Simulation summary

ordered PbHf0.5Ti0.5O3 in P4mm, tetragonal, +0.75% biaxial strain in the (100) plane
functional: AM05
m_h* (harmonic average over directions): 0.562 m_0